## Zr3S2Se4 (P-3m1), +2% biaxial strain in the (0001) plane
DFT (LDA) results
elastic strain energy: 8.370 meV per atom
mean in-plane normal stress in the tension-positive convention: 2.856 GPa

## ordered MgS$_{0.25}$Se$_{0.75}$ (#221), under uniaxial strain of +0.8% in the [110] direction
DFT-r2SCAN results
elastic strain energy: 0.453 meV per atom
uniaxial stress (+ tensile, − compressive): 0.947 GPa

## BaCdOPo (#186), (10$\bar{1}$0) plane strained biaxially by +1.5%
DFT-r2SCAN results
elastic strain energy: 2.377 meV per atom
mean in-plane normal stress in the tension-positive convention: 0.840 GPa

## CO$_3$Sr (#160), under uniaxial strain of +2% in the [1$\bar{1}$00] direction
PBEsol+D3(BJ) results
elastic strain energy: 1.988 meV per atom
uniaxial stress (+ tensile, − compressive): 2.634 GPa

## ordered Ga$_{0.5}$Al$_{0.5}$Sb (#156), under uniaxial strain of +1% in the [0001] direction
PET-OMAD-S+D3(BJ) (machine-learned potential) results
elastic strain energy: 0.775 meV per atom
uniaxial stress (+ tensile, − compressive): 0.907 GPa

## MgZrIrIn (F-43m), -1.5% biaxial strain in the (001) plane
optB88-vdW results
elastic strain energy: 2.156 meV per atom
mean in-plane normal stress in the tension-positive convention: -1.239 GPa

## AlInS$_4$Zn (#82), (100) plane strained biaxially by +3%
DFT-r2SCAN results
elastic strain energy: 7.623 meV per atom
mean in-plane normal stress in the tension-positive convention: 1.728 GPa

## Ca$_2$O$_7$Ta$_2$ (#227), -4.5% axial strain along [111] at fixed cross-section
r²SCAN+SOC results
elastic strain energy: 27.63 meV per atom
uniaxial stress (+ tensile, − compressive): -15.61 GPa

## Rh$_9$Ta$_2$Zr (#164), under uniaxial strain of +1% in the [11$\bar{2}$0] direction
PET-OMat-S (machine-learned potential) results
elastic strain energy: 1.640 meV per atom
uniaxial stress (+ tensile, − compressive): 3.447 GPa

## Al$_2$GaP$_3$ (#156), +3% axial strain along [0001] at fixed cross-section
DFT (LDA) results
elastic strain energy: 9.502 meV per atom
uniaxial stress (+ tensile, − compressive): 4.994 GPa

## ordered Hg$_{0.5}$Zn$_{0.5}$SnSb$_2$ (#82), applied [110]–[001] shear of +1.5%
DFT (LDA) results
elastic strain energy: 0.637 meV per atom
σ$_{shear}$: 0.426 GPa

## Lu2Si2O7 (C2/m), +3% biaxial strain in the (100) plane
DFT-PBEsol results
elastic strain energy: 14.68 meV per atom
mean in-plane normal stress in the tension-positive convention: 6.272 GPa

## HgZn4S5 (I-4), -0.8% biaxial strain in the (001) plane
Stillinger-Weber (force field) results
elastic strain energy: 0.769 meV per atom
mean in-plane normal stress in the tension-positive convention: -0.753 GPa

## ordered Ga$_{0.5}$Al$_{0.5}$P (#115), (001) plane strained biaxially by +1%
GFN1-xTB (tight binding) results
elastic strain energy: 1.405 meV per atom
mean in-plane normal stress in the tension-positive convention: 1.007 GPa

## Cu2ZnSnS4 (I-4), -4.5% uniaxial strain along [001]
PET-OMat-S+D3(BJ) (machine-learned potential) results
elastic strain energy: 5.053 meV per atom
uniaxial stress (+ tensile, − compressive): -1.709 GPa

## omega-Nb (P6/mmm), +1.5% uniaxial strain along [1-100]
PET-OMAD-S (machine-learned potential) results
elastic strain energy: 1.652 meV per atom
uniaxial stress (+ tensile, − compressive): 1.911 GPa